Calculations on the gas-phase reaction MoF6 + C6H5OH → Mo(OC6H5)F5 + HF (second reactant: a molecular model of a phenolic hydroxyl; surface modeled: an oxidised carbon mask, or a resist) with ωB97M-V//ωB97X-D3(BJ) (remark: not checked against measurements) yield a Δ_rH(298 K) of -17.1 kJ mol⁻¹, a Gibbs free energy of the products relative to the reactants at 100 °C and 1 bar of -10.5 kJ mol⁻¹, a Gibbs free energy of the products relative to the reactants at 200 °C and 1 bar of -8.0 kJ mol⁻¹, a Gibbs free energy of the products relative to the reactants at 300 °C and 1 bar of -5.5 kJ mol⁻¹ and a Gibbs free energy of the products relative to the reactants at 400 °C and 1 bar of -3.0 kJ mol⁻¹. Calculations on the gas-phase reaction Al(N(CH3)2)2(dmap) → Al(N(CH3)2)2 + dmap (dmap: 1-dimethylamino-2-propoxide) with rev-vdW-DF2//PBE0-D3(BJ) (remark: not checked against measurements) yield a Δ_rH(298 K) of 491.1 kJ mol⁻¹. With optB88-vdW//PBE0-D3(BJ), we obtain for the gas-phase reaction Zn(C2H5)I → ZnI + C2H5 (remark: not checked against measurements) a Δ_rH(298 K) of 254.7 kJ mol⁻¹. Calculations on the gas-phase reaction ZrH4 + HF → ZrH3F + H2 with ωB97M(2)//PBE0-D3(BJ) (remark: not checked against measurements) yield a ΔH_rxn at 298 K of -247.3 kJ mol⁻¹. With r²SCAN-D4//PBE0-D3(BJ), we obtain for the gas-phase reaction InMe2(NEtMe) → InHMe2 + MeN=CHMe (remark: not checked against measurements) a ΔH_rxn at 298 K of 93.2 kJ mol⁻¹. With PBE0-D3(BJ)//ωB97X-D3(BJ), we obtain for the gas-phase reaction Mo(cyclo[CH2CHCHCHCHCHCH])(CO)2 + cyclo[NHSiH2NHSiH2] → MoH(cyclo[CH2CHCHCHCHCHCH])(cyclo[NSiH2NHSiH2])(CO)2 (second reactant: a molecular model of a silazane ring of two Si; surface modeled: silicon nitride) (remark: not checked against measurements; a structure keeps a stray imaginary mode) a Δ_rH(298 K) of -46.5 kJ mol⁻¹. With ωB97M-V//PBE0-D3(BJ), we obtain for the gas-phase reaction PH2(SH) → PH + H2S (remark: not checked against measurements) a ΔH_rxn at 298 K of 227.6 kJ mol⁻¹, a free energy change ΔG for the reaction at 298 K, 1 bar of 187 kJ mol⁻¹, a free energy change ΔG for the reaction at 500 K, 1 bar of 160 kJ mol⁻¹ and a free energy change ΔG for the reaction at 700 K, 1 bar of 132 kJ mol⁻¹. With PW6B95-D3(BJ)//ωB97X-D3(BJ), we obtain for the gas-phase oxidative addition Ru(chd)(CO)2 + CH4 → RuH(CH3)(chd)(CO)2 (chd: 1,3-cyclohexadiene) (remark: the same calculation in ωB97M-V missed its lab check on transition metals' reaction enthalpies; a species has a lower, rearranged form) a Δ_rH(298 K) of 58.0 kJ mol⁻¹. With PBE0-D3(BJ)//ωB97X-D3(BJ), we obtain for the gas-phase silylation reaction Al(CH₃)₂Cl + SiHCl₃ → Al(SiCl₃)(CH₃)₂ + HCl (remark: not checked against measurements) a Δ_rH(298 K) of 146.6 kJ mol⁻¹. Calculations on the gas-phase reaction WOBr3 → WBr3 + O with PBE0-D3(BJ) (remark: not checked against measurements) yield a Δ_rH(298 K) of 655.8 kJ mol⁻¹ and a ΔrS at 298 K, 1 bar of 129 J/(mol K). Calculations on the gas-phase reaction ZrBr4 + HF → ZrFBr3 + HBr with ωB97M(2)//PBE0-D3(BJ) (remark: not checked against measurements) yield a ΔH_rxn at 298 K of -18.0 kJ mol⁻¹. With PBE0-D3(BJ), we obtain for the gas-phase reaction ZrCl4 + H2S → ZrCl3(SH) + HCl (remark: not checked against measurements) a ΔH_rxn at 298 K of 62.1 kJ mol⁻¹ and a molar reaction entropy Δ_rS_m at 298 K and 1 bar of 19 J/(mol K). With RPBE//PBE0-D3(BJ), we obtain for the gas-phase reaction Al(dmap)Cl2 → Al(CH3N(CH2)CH3)Cl2 + CH3CHO (dmap: 1-dimethylamino-2-propoxide) (remark: not checked against measurements) a Δ_rH(298 K) of 193.7 kJ mol⁻¹. With PBE0-D3(BJ)//ωB97X-D3(BJ), we obtain for the gas-phase protolysis Ti(N(CH3)2)4 + HCl → Ti(N(CH3)2)3Cl + HN(CH3)2 (remark: the same calculation in ωB97M-V missed its lab check on transition metals' reaction enthalpies) a Δ_rH(298 K) of -108.4 kJ mol⁻¹. With ωB97M-V//ωB97X-D3(BJ), we obtain for gas-phase CH₄ activation by RhCl(PF₃)₂ through oxidative addition to yield RhH(CH₃)Cl(PF₃)₂ (remark: this method missed its lab check on transition metals' reaction enthalpies) a Δ_rH(298 K) of 41.2 kJ mol⁻¹, a Gibbs free energy of the products relative to the reactants at 100 °C and 1 bar of 91.6 kJ mol⁻¹, a Gibbs free energy of the products relative to the reactants at 200 °C and 1 bar of 105.0 kJ mol⁻¹, a Gibbs free energy of the products relative to the reactants at 300 °C and 1 bar of 118.1 kJ mol⁻¹ and a Gibbs free energy of the products relative to the reactants at 400 °C and 1 bar of 130.9 kJ mol⁻¹. Calculations on the gas-phase reaction AlMe2(OiPr) → AlMe2(OH) + propene with PBE0-D3(BJ) (remark: not checked against measurements) yield a ΔH_rxn at 298 K of 66.2 kJ mol⁻¹ and a molar reaction entropy Δ_rS_m at 298 K and 1 bar of 176 J/(mol K).